Calculated properties

rutile titanium dioxide, vacancy–vacancy complex (VO–VTi), charge -1, spin 1/2, about C1 symmetry, nucleus: Ti with 6 O at 1.75 to 2.14 Å, 1.98 Å from the atom with the most spin by DD-PBE0 on HSE06 geometries (remark: this charge is never the stable one) → isotropic part of the ⁴⁷Ti hyperfine tensor 3.76 MHz, ⁴⁷Ti anisotropic hyperfine coupling b (A∥ = a + 2b) 0.20 MHz, ⁴⁷Ti QCC 24.7 MHz, Voronoi atomic spin population ρ -0.026 electrons